First-principles data

| Formula | Space group | Case | Theory | Result |
|---|---|---|---|---|
| Bi₃Se₄ | R-3m | - | rev-vdW-DF2 | calculated density 7.68 g/cm^3; decomposition energy (negative if stable) 52 meV atom⁻¹; N(EF) 0.37 per eV per atom |
| AcCN₂Cl | P2₁/m | - | r²SCAN+rVV10 | calculated density 5.87 g/cm^3; decomposition energy (negative if stable) -84 meV atom⁻¹; crystal binding energy relative to isolated atoms 6.06 eV per atom |
| Zn₈Hg₁₆CSe₂₄ | P1 | no spin | r²SCAN+rVV10 | calculated density 7.34 g/cm^3; crystal binding energy relative to isolated atoms 2.31 eV per atom; N(EF) 0.019 per eV per atom |
| SnGeS₂ | Pmc2₁ | - | optB86b-vdW | calculated density 4.71 g/cm^3; decomposition energy (negative if stable) 5 meV atom⁻¹ |
| V₄SrBaN₈ | P-31m | - | DFT (r2SCAN) | calculated density 4.35 g/cm^3; decomposition energy (negative if stable) -34 meV atom⁻¹; crystal binding energy relative to isolated atoms 5.54 eV per atom |
| half-Heusler PtMgSb | - | - | DFT (r2SCAN) | calculated density 9.09 g/cm^3; decomposition energy (negative if stable) -101 meV atom⁻¹; crystal binding energy relative to isolated atoms 4.10 eV per atom; N(EF) 0.40 per eV per atom |
| NiZrB₂O₆ | R-3 | - | r²SCAN+U | calculated density 4.55 g/cm^3; decomposition energy (negative if stable) 13 meV atom⁻¹ |
| AlZn₂AgSe₄ | I-42m | - | r²SCAN+rVV10 | calculated density 5.17 g/cm^3; decomposition energy (negative if stable) 10 meV atom⁻¹; crystal binding energy relative to isolated atoms 3.39 eV per atom |
| W₂TmRbO₈ | P-1 | - | hybrid DFT (HSE06) | calculated density 7.86 g/cm^3 |
| double perovskite Ba2YBiO6 | Fm-3m | - | r²SCAN+rVV10 | calculated density 7.03 g/cm^3; decomposition energy (negative if stable) 7 meV atom⁻¹; crystal binding energy relative to isolated atoms 5.56 eV per atom |
| zircon-type DyAsO₄ | - | - | DFT (r2SCAN) | calculated density 6.39 g/cm^3; decomposition energy (negative if stable) -243 meV atom⁻¹ |
| GaInZn₂O₅ | R3m | - | DFT (r2SCAN) | calculated density 6.22 g/cm^3; decomposition energy (negative if stable) 17 meV atom⁻¹; crystal binding energy relative to isolated atoms 4.31 eV per atom |